compound	case	theory	lowest optical phonon frequency at Γ (imaginary shown as negative) [cm⁻¹]
alpha-PtTi	shear strain of +2.25% between the [100] and [010] directions	MEAM (force field)	95.98